First-principles data

hydroxylated (-111) surface of monoclinic HfO2 with 2.3 terminal and 2.3 bridging OH groups per nm², surface Hf atom (bonded to 6 O and H; 1.7 Å below the adsorbate-free surface's top heavy atom) beside reacted Ta(NMe2)5 (turned into C10H31N5Ta (with H from the slab, on Hf and O)), θ = 0.76 nm⁻² | HSE06 ΔSCF on r²SCAN+rVV10 geometries (remark: its lab check passed, but had no case like this; other products may be lower; less sure, as electrons probably drifted into a level that the hole pulls down; less sure for a transition metal in a compound) | Hf 4f7/2 CLS relative to the substrate component: 0.25 eV